Computed values

Formula	Symmetry	lab value	Method	Result
P2S7	P-1, triclinic	-	r²SCAN+rVV10 shifted to the HSE06 gap	RI at 589 nm (22° from the c axis) 2.37; refractive index at 589 nm in a direction 20° from the a axis 2.40; RI at 589 nm (vibration direction 21° from b) 2.78
(NH3OH)2TiF6·2H2O	P2_1/c, monoclinic	-	r²SCAN+U+rVV10 shifted to the HSE06 gap	refractive index along a* (λ = 589 nm) 1.50; refractive index along the b axis at 589 nm 1.52; refractive index along the c axis at 589 nm 1.55
Cs2MnCl4	P21/m	-	r²SCAN+U+rVV10 shifted to the HSE06 gap	refractive index along the b axis at 589 nm 1.67; RI at 589 nm (51° from the c axis) 1.67; refractive index at 589 nm in a direction 30° from the a axis 1.68
C14H10N2O9Zn	C2/c	-	r²SCAN+rVV10 shifted to the HSE06 gap	refractive index along the b axis at 589 nm 1.59; refractive index at 589 nm in a direction 53° from the a axis 1.78; RI at 589 nm (30° from the c axis) 1.94
C18H18N2O	P-1	-	r²SCAN+rVV10 shifted to the HSE06 gap	refractive index at 589 nm in a direction 30° from the a axis 1.67; RI at 589 nm (vibration direction 42° from b) 1.95; RI at 589 nm (vibration direction 51° from b) 2.03
Sr4Bi2S	Cmce, orthorhombic	-	r²SCAN shifted to the HSE06 gap + spin-orbit coupling	n (E ∥ a, λ = 589 nm) 3.47; refractive index along the b axis at 589 nm 3.27; refractive index along the c axis at 589 nm 3.26
BrF4·2HF	Pc, monoclinic	-	r²SCAN+rVV10 shifted to the HSE06 gap	refractive index at 589 nm in a direction 40° from the a axis 1.53; refractive index along the b axis at 589 nm 1.65; RI at 589 nm (32° from the c axis) 1.73
Rb2GaTiCl6	C2/m, monoclinic	-	r²SCAN+U+rVV10 shifted to the HSE06 gap	RI at 589 nm (vibration direction 3° from b) 1.92; n(589 nm) nearly ⊥ ab 1.93; refractive index at 589 nm in a direction 4° from the a axis 1.98
MnIn2Br4	Fddd	-	r²SCAN+U+rVV10 shifted to the HSE06 gap	n (E ∥ a, λ = 589 nm) 2.08; refractive index along the b axis at 589 nm 2.14; refractive index along the c axis at 589 nm 2.19
Sc6IrO12	R-3, rhombohedral	-	r²SCAN shifted to the HSE06 gap	ordinary refractive index at 589 nm 2.58; refractive index along the c axis at 589 nm 2.65
C17H15CuNO4	P-1, triclinic	-	r²SCAN+rVV10 shifted to the HSE06 gap	refractive index at 589 nm in a direction 29° from the a axis 1.54; RI at 589 nm (21° from the c axis) 1.84; RI at 589 nm (vibration direction 36° from b) 1.97
Ce6ZnSi2S14	P3	-	r²SCAN shifted to the HSE06 gap	ordinary refractive index at 589 nm 2.43; refractive index along the c axis at 589 nm 2.44
ordered Mg0.5Zn0.5F2	C2/m, monoclinic	Mg0.5Zn0.5F2 (phase not stated): refractive index 1.4 (single crystal, at 589 nm, in the basal plane), refractive index 1.41 (single crystal, at 589 nm, along c)	r²SCAN+rVV10 shifted to the HSE06 gap	refractive index along a* (λ = 589 nm) 1.40; refractive index along the b axis at 589 nm 1.44; refractive index along the c axis at 589 nm 1.44
Rb2Ti(BO3)2	R-3m, rhombohedral	-	r²SCAN shifted to the HSE06 gap	ordinary refractive index at 589 nm 1.93; refractive index along the c axis at 589 nm 1.78
K2Ba3Cu2Sb2S10	C2/m, monoclinic	-	r²SCAN+rVV10 shifted to the HSE06 gap	index of refraction at 589 nm approximately perpendicular to the bc-plane 2.44; RI at 589 nm (5° from the c axis) 2.62; refractive index along the b axis at 589 nm 2.76
CrW2O6	P3, trigonal	-	r²SCAN+U shifted to the HSE06 gap	ordinary refractive index at 589 nm 2.73; refractive index along the c axis at 589 nm 2.38
NaGaPH	P3m1	-	r²SCAN shifted to the HSE06 gap	ordinary refractive index at 589 nm 2.80; refractive index along the c axis at 589 nm 2.38
K2UOS3	Immm, orthorhombic	-	r²SCAN shifted to the HSE06 gap + spin-orbit coupling	n (E ∥ a, λ = 589 nm) 2.49; refractive index along the b axis at 589 nm 2.11; refractive index along the c axis at 589 nm 2.96
C6H8B2O4	P-1	-	r²SCAN+rVV10 shifted to the HSE06 gap	RI at 589 nm (vibration direction 51° from b) 1.54; refractive index at 589 nm in a direction 32° from the a axis 1.89; RI at 589 nm (31° from the c axis) 1.98
Li5Ni3Ti2O10	P-1, triclinic	-	r²SCAN+U shifted to the HSE06 gap	RI at 589 nm (vibration direction 34° from b) 2.19; RI at 589 nm (40° from the c axis) 2.52; refractive index at 589 nm in a direction 39° from the a axis 4.12
CuRhSnSe4	Imma, orthorhombic	-	r²SCAN shifted to the HSE06 gap	n (E ∥ a, λ = 589 nm) 3.95; refractive index along the b axis at 589 nm 4.53; refractive index along the c axis at 589 nm 4.33
K2Tl2CrCl6	C2/m, monoclinic	-	r²SCAN+U+rVV10 shifted to the HSE06 gap	refractive index at 589 nm in a direction 14° from the a axis 1.76; refractive index along the b axis at 589 nm 1.80; RI at 589 nm (33° from the c axis) 1.80
K3Au3Bi2	R-3m, rhombohedral	-	r²SCAN shifted to the HSE06 gap + spin-orbit coupling	ordinary refractive index at 589 nm 4.52; refractive index along the c axis at 589 nm 4.48
MnSc2HfS6	R3	-	r²SCAN shifted to the HSE06 gap	ordinary refractive index at 589 nm 2.96; refractive index along the c axis at 589 nm 3.04
HgCd2Cl6	C2/m, monoclinic	-	r²SCAN+rVV10 shifted to the HSE06 gap	refractive index at 589 nm in a direction 32° from the a axis 1.92; refractive index along the b axis at 589 nm 1.97; RI at 589 nm (43° from the c axis) 1.97
LiScPu2O8	Cmmm, orthorhombic	-	r²SCAN shifted to the HSE06 gap	n (E ∥ a, λ = 589 nm) 2.46; refractive index along the b axis at 589 nm 2.10; refractive index along the c axis at 589 nm 4.35
La2H2TeSe	P-3m1, trigonal	-	r²SCAN shifted to the HSE06 gap	ordinary refractive index at 589 nm 2.95; refractive index along the c axis at 589 nm 3.00
LiZrSbS4	Imma, orthorhombic	-	r²SCAN shifted to the HSE06 gap	n (E ∥ a, λ = 589 nm) 3.44; refractive index along the b axis at 589 nm 3.71; refractive index along the c axis at 589 nm 4.37
thallium cadmium triiodide	Pnma, orthorhombic	-	r²SCAN+rVV10 shifted to the HSE06 gap	n (E ∥ a, λ = 589 nm) 2.54; refractive index along the b axis at 589 nm 2.53; refractive index along the c axis at 589 nm 2.56
Fr2NiI5	I4mm, tetragonal	-	r²SCAN+U+rVV10 shifted to the HSE06 gap	ordinary refractive index at 589 nm 2.36; refractive index along the c axis at 589 nm 1.88
BaCeAgSe3	Cmcm	-	r²SCAN+rVV10 shifted to the HSE06 gap	n (E ∥ a, λ = 589 nm) 2.49; refractive index along the b axis at 589 nm 2.42; refractive index along the c axis at 589 nm 2.46
CuNb2O6	P-1	-	r²SCAN shifted to the HSE06 gap	refractive index at 589 nm in a direction 22° from the a axis 2.01; RI at 589 nm (21° from the c axis) 2.13; RI at 589 nm (vibration direction 34° from b) 2.30